Calculated properties

r2SCAN+D4 gives AlAgSiS4 (I-4, no. 82) (+0.5% equibiaxial strain in (001)) (remark: without LO-TO splitting) a highest zone-center phonon frequency of 529 cm-1.
r2SCAN+D3(BJ) predicts that Zn3HgMgS5 (R3m, no. 160) has a calculated band gap of 1.39 eV.
WC gives NiTiSi4 (P4/mmm, no. 123) (-1.6% equibiaxial strain in (100)) a calculated band gap of 0.00 eV.
optPBE-vdW gives RhMo (R-3m, no. 166) a volume of 15.0 Å³/atom.
r2SCAN predicts that layered perovskite MgRb2F4 (ε_[100] = +2%, uniaxial) (remark: without LO-TO splitting) has a highest zone-center phonon frequency of 437 cm-1.
HSE06 predicts that Al3CuP2Se2 (P-4m2, no. 115) has a calculated smallest direct gap of 1.925 eV and a hole mass (harmonic mean over directions) of 0.527 m_e.
PBEsol predicts that RbBrF (I4/mmm, no. 139) has an elastic constant C13 of 12.12 GPa, an elastic constant C33 of 66.63 GPa, an elastic constant C44 of 4.20 GPa, a Poisson's ratio (Hill average) of 0.325, a longitudinal speed of sound in a polycrystal of 2.907 km/s and a transverse speed of sound in a polycrystal of 1.482 km/s.
r2SCAN predicts that CoCs2F6 (Fm-3m, no. 225) (remark: doubtful: the run may have ended in a false, metastable or unconverged electronic or spin state) has a calculated band gap of 1.06 eV.
PBEsol predicts that SrLiAs (P-6m2, no. 187) has a hole mass (harmonic mean over directions) of 0.502 m_e, a shear modulus (Hill average) of 28.85 GPa, a Young's modulus (Hill average) of 70.07 GPa, an elastic constant C11 of 94.66 GPa and an elastic constant C12 of 23.91 GPa.
LDA predicts that LiPbTeF (P4/nmm) (at 6 GPa) has a volume of 18.6 Å³/atom.
r2SCAN gives Li6AsP (P-6m2, no. 187) a volume of 15.2 Å³/atom.
optPBE-vdW predicts that ScGe2SbSe5 (P3m1, no. 156) has a calculated band gap of 0.00 eV.
HSE06 gives AlGa2In2As5 (I-4m2, no. 119) (+0.8% equibiaxial strain in (001)) a calculated band gap of 1.03 eV.
PBEsol gives RhPdFeGe (F-43m, no. 216) (remark: doubtful: the cell is unstable against strain in DFT) an elastic constant C11 of 120.3 GPa, an elastic constant C12 of 236.8 GPa and an elastic constant C44 of 58.53 GPa.
HSE06 predicts that GaRhS (Pmn2_1, no. 31) (ε_[010] = -2%, uniaxial) has a lowest optical phonon at the zone centre (negative if imaginary) of 87.59 cm⁻¹.
HSE06 predicts that BiLi2SbS4 (P2/m, no. 10) has a calculated band gap of 1.69 eV.
mBEEF predicts that In3NAs2 (P3m1, no. 156) has a density of states within about 0.2 eV of the Fermi level of 0.101 states/eV per atom.
optPBE-vdW gives AlB2N3 (Imm2) a volume of 7.4 Å³/atom.
HSE06 gives Ni2La2Ca4SrBa (I4/mmm, no. 139) a density of states within about 0.4 eV of the Fermi level of 0.714 states/eV per atom, a highest zone-centre vibration of the computed cell of 178.8 cm⁻¹ and an energy of mixing from SrCa2LaNi and BaCa2LaNi in the P4/mmm structure of 2.173 meV/atom.
HSE06 predicts that ZnAgBa4 (P4/mmm, no. 123) has a calculated band gap of 0.00 eV.
PBEsol predicts that GaRhLa2 (Amm2, no. 38) has a density of states within about 0.2 eV of the Fermi level of 0.803 states/eV per atom, a mean Fermi velocity of 3.035 10⁵ m/s, a shear modulus (Hill average) of 12.28 GPa, a Young's modulus (Hill average) of 34.78 GPa, a Drude plasma energy (mean over directions) of 3.037 eV and a resistivity times mean free path, ρλ (mean over directions) of 19.79 10⁻¹⁶ Ω m².
LDA gives SnIn2Rh2 (P-3m1, no. 164) a density of states within about 0.2 eV of the Fermi level of 0.458 states/eV per atom.
PBEsol gives rock-salt AlP (Fm-3m) a density of states within about 0.2 eV of the Fermi level of 0.333 states/eV per atom and a mean Fermi velocity of 6.564 10⁵ m/s.
rVV10 gives Al2GaZr (I4/mmm, no. 139) (at 10 GPa) a lowest optical phonon at the zone centre (negative if imaginary) of 87.56 cm⁻¹.